Computed values

formula; symmetry; functional; remark; result; expt.
Co3Fe; #2; r2SCAN; metallic, and in good metals electrons carry most of the heat; "B/G 1.82; longitudinal elastic wave velocity (vl) 6.35 km/s; transverse speed of sound 3.58 km/s; mean sound speed 3.98 km/s; Debye temp. 530 K; theoretical minimum κL 1.5 W/(m·K)"; -
RuFe3Sc2; #194; r2SCAN; -; "Sc 3d orbital occupancy per atom 1.9; occupied Sc 3d band centre relative to EF -1.66 eV; Fe 3d orbital occupancy per atom 6.7; occupied Fe 3d band centre relative to EF -2.40 eV; Ru 4d orbital occupancy per atom 7.5; occupied Ru 4d band centre relative to EF -2.37 eV"; -
Ta3Mn4Ga; P4/mmm; r2SCAN; -; "distance between the nearest tantalum and manganese atoms 2.63 Å; distance between the nearest manganese and gallium atoms 2.64 Å"; -
Bi3Th5; #193; r2SCAN+rVV10; -; bulk modulus (K) 73.4 GPa; -
C5H9Al3FN2O12P3; #2; r2SCAN+rVV10; -; average Bader charge of F -0.91 e; -
Pt2ZnK2O6; #12; r2SCAN; -; volume 13.8 Å^3/atom; -
Pt2Pd3Rh; #123; r2SCAN; -; "reflectance at 450 nm 70 %; reflectance at 550 nm 74 %; reflectance at 633 nm 77 %; reflectance at 650 nm 77 %"; -
Zn4ZrMg2; #71; r2SCAN; -; "width of the hyperbolic region 0.00 eV; ⟨ε2^inter⟩ (800–2500 nm) 46"; -
GaCo4Ti2Ge; #166; r2SCAN; -; "distance between the nearest cobalt and germanium atoms 2.49 Å; distance between the nearest titanium and cobalt atoms 2.50 Å; distance between the nearest cobalt and gallium atoms 2.52 Å"; -
Y2Cu3Zn4Al; P-4m2; r2SCAN; -; "Im ε_inter at ħω = 3 eV 7.5; Im ε_inter at ħω = 5 eV 6.9"; -
chalcopyrite CuGaSe2; I-42d; r2SCAN; -; "average Bader charge of Cu 0.42 e; average Bader charge of Ga 1.06 e; average Bader charge of Se -0.74 e"; -
SnMgSc2C; #123; r2SCAN; -; volume 18.1 Å^3/atom; -
Pd3Mg9Sr; #12; r2SCAN; -; "Pd 4d orbital occupancy per atom 9.7; occupied Pd 4d band centre relative to EF -3.07 eV"; -
Zn4Ag5Cu2; #12; r2SCAN; -; "L* (CIELAB colour) 91; a* (CIELAB colour) -1; CIELAB b* 11; metric chroma C*ab 11"; -
Mg2K2Si2O7; #162; r2SCAN; -; "band gap pressure coefficient 69.7 meV/GPa; theoretical volumetric deformation potential of the energy gap -8.49 eV; theoretical logarithmic volume derivative of the minimum direct bandgap -8.24 eV; bulk modulus (K) 122 GPa"; -
Ag2MgTeS4; Imma; r2SCAN; -; enthalpy of formation -0.41 eV atom⁻¹; -
La6GeSe3S2; #12; r2SCAN+rVV10; -; density of states at the Fermi level 0.41 per eV per atom; -
Cu5Si2S7; #9; r2SCAN; -; ρ × λ (worst axis) 66.3 ×10⁻¹⁶ Ω m²; -
C11H13FN2O5; #2; r2SCAN+rVV10; -; enthalpy of formation -0.41 eV atom⁻¹; -
ScNiRhIr; Pmmm; r2SCAN; -; "average Bader charge of Sc 1.59 e; average Bader charge of Ni -0.10 e; average Bader charge of Rh -0.57 e; average Bader charge of Ir -0.93 e"; -
AgCs2Br2F2; #64; r2SCAN+rVV10; -; "convex hull distance ΔE_hull 24 meV per atom; E_coh per atom 3.20 eV atom⁻¹; ρ 4.81 g cm⁻³"; -
BaPt2GaGe; I4mm; r2SCAN; -; ρ × λ (worst axis) 23.9 ×10⁻¹⁶ Ω m²; -
KHF2; R-3m; r2SCAN; -; enthalpy of formation -2.41 eV atom⁻¹; KHF2 (I4/mcm): formation enthalpy -219.98 kcal/mol (298 K)
IrIn2BiO8; #65; r2SCAN; -; "B/G 2.37; longitudinal elastic wave velocity (vl) 5.71 km/s; transverse speed of sound 2.96 km/s; mean sound speed 3.32 km/s; Debye temp. 424 K; theoretical minimum κL 1.2 W/(m·K)"; -